Crystal, Symmetry, Case, Method, Remark, CBM depth below vacuum [eV]
Mg2Cd2ZnS5(100) surface, "Imm2, No. 44", d_slab = 6.0 Å, DFT-PBEsol, -, 3.83
Pb5SnS4Se2(10-10) surface, "P-3m1, No. 164", d_slab = 7.3 Å, DFT-HSE06, -, 3.93
Cs2Al2P2S, C2/m, "(010) surface, 9.9 Å film", DFT (LDA), -, 2.28
LaCuS2, Pnma, "(100) surface, 21.5 Å film", DFT-r2SCAN, -, 3.19
SrPtO3, R-3, "(11-20) surface, 8.3 Å film", DFT-PBEsol, -, 3.82
Hf4SSe6Te, "Cm, No. 8", "atomically thin sheet, 2-layer", rVV10, -, 5.07
SbP5(001) surface, "P21/m, No. 11", d_slab = 10.8 Å, PBEsol+D3(BJ), -, 4.54
SiGe(110) surface, "Fmmm, No. 69", 12.7 Å thick hydrogen-passivated film, BEEF-vdW, -, 4.04
KLiRhF6, P312, "(11-20) surface, 10.5 Å film", DFT-r2SCAN, -, 7.00
Sr2CrN3(001) surface, "P-1, No. 2", d_slab = 6.0 Å, r²SCAN+rVV10, -, 1.76
AsO2, "Pnma, No. 62", "atomically thin sheet, 1-layer", r²SCAN+D3(BJ), -, 4.76
Sr6SeTe5(010) surface, "C2/m, No. 12", d_slab = 13.9 Å, EV93, -, 2.09
PbSnSTe(010) surface, "P21/m, No. 11", d_slab = 10.8 Å, DFT-r2SCAN, -, 3.82
Zn3SSe2(100) surface, "I-4m2, No. 119", d_slab = 5.9 Å, r²SCAN+D4, -, 3.52
CuGa2AsSe2(010) surface, "Cmc21, No. 36", d_slab = 6.8 Å, DFT-PBEsol, -, 4.19
Zn3Se2Te(100) surface, "I-4m2, No. 119", d_slab = 6.1 Å, DFT (LDA), -, 3.91
CaHOAt(010) surface, "C2/m, No. 12", d_slab = 10.4 Å, DFT-r2SCAN, -, 1.98
LiMgInO3, Imm2, "(010) surface, 4.3 Å film", MGGAC, -, 2.78
CdSiPAs(010) surface, "Cc, No. 9", d_slab = 8.1 Å, HISS, -, 4.13
BaAl2S4(100) surface, "P4/nbm, No. 125", d_slab = 15.3 Å, DFT (LDA), -, 3.12
CeIrSb(010) surface, "Pnma, No. 62", d_slab = 9.1 Å, DFT-r2SCAN, -, 3.70
MgC2(100) surface, "P42/mnm, No. 136", d_slab = 15.7 Å, DFT-r2SCAN, -, 4.20
Ra2CaWO6(110) surface, "Fm-3m, No. 225", d_slab = 6.0 Å, DFT-PBEsol, -, 2.35
Cs2TlMnCl6, -, "(110) film, about 8 Å thick (on the ordered crystal's own axes), with F for the outermost Cl", DFT (LDA), -, 4.41
RbC(010) surface, "Pnma, No. 62", d_slab = 9.4 Å, DFT-PBEsol, -, 0.65
Cd2OS(110) surface, "I-42d, No. 122", d_slab = 3.9 Å, DFT-r2SCAN, -, 4.14
PbSbO2I(100) surface, "Cmcm, No. 63", d_slab = 8.6 Å, DFT (LDA), -, 4.69
Ag2SnSe3(010) surface, "Imm2, No. 44", d_slab = 12.6 Å, DFT-HSE06, doubtful, 5.04
Bi2Ge2O7(110) surface, "C2/m, No. 12", d_slab = 5.7 Å, r²SCAN+D3(BJ), -, 3.53
Cd2HgTe3(110) surface, "Cmc21, No. 36", d_slab = 13.8 Å, DFT-r2SCAN, -, 4.07
Cs5AuBr4, I4/mmm, "(001) surface, 18.0 Å film", DFT-HSE06, -, 1.61
HfSnS4, "Pmc21, No. 26", "atomically thin sheet, 2-layer", r²SCAN+D3(BJ), -, 6.21